transition-state theory on optB88-vdW//r2SCAN+rVV10 (no better than guessing on published processes) gives the initial uptake of methoxo(methyl)bis(methylcyclopentadienyl)hafnium after the inhibitor trimethoxy(propyl)silane (100 Pa; a full layer wherever it stays) on W(110) (bare) against a-Si3N4 terminated by NH2 at 4.3 per nm² and NH at 4.3 per nm² (under 10 Pa of precursor) (remark: r2SCAN+rVV10 missed its lab check on sticking probabilities; first steps on ideal surfaces, not a film's selectivity; one patch of a glass that a learned potential made; the limits are for a further step that takes 1 s or no time; the slab has a lower form; this approach missed its lab check on selectivity) a log10 uptake-rate ratio, W(110) over Si3N4, at 150 °C (lower bound) of -8.1 and an upper limit of log10(R_W(110)/R_Si3N4) for uptake at 150 °C of 6.7.